First-principles data

- TiMo3S2Se6 [P3m1]: rVV10 volume 20.9 Å³ per atom
- monoclinic HfZrS₄ [P2/m], -2.4% biaxial strain in the (001) plane: r2SCAN+D3(BJ) longest distance from S to its first shell of neighbours 2.567 Å, strain normal to the (001) plane 0.651 %
- Pt2AgZn [P4/mmm]: PET-OMat-S (machine-learned potential) lowest optical phonon at the zone centre (negative if imaginary) 67.89 cm⁻¹
- tetragonal Ba₂FeAuN [P4/mmm]: SevenNet-0 (machine-learned potential) shear modulus (Hill average) 13.36 GPa, Young's modulus (Hill average) 35.21 GPa, elastic constant C11 51.45 GPa, elastic constant C12 21.80 GPa, elastic constant C13 11.16 GPa, elastic constant C33 107.2 GPa